Calculations on the (32-52) twin boundary in WC-type TaN with r2SCAN + Landauer transport (remark: this method missed its lab check on pure metals' clean boundaries; sensitive to the cell, as the crystal has few channels) yield an area-normalized resistance of 30.4 fΩ m², a ⟨R⟩, average electron reflection probability of 50.5 % and an area-normalized Landauer conductance of 0.01660 ×10¹⁵ S/m².

With PBEsol + Landauer transport, we obtain for the Σ27 (115)[1-10] symmetric tilt grain boundary in bcc Ta (remark: the same calculation in r2SCAN missed its lab check; may depend on the cell's size) an area-normalized resistance of 1.03 fΩ m², a ⟨R⟩, average electron reflection probability of 65.1 % and an area-normalized Landauer conductance of 0.6324 ×10¹⁵ S/m².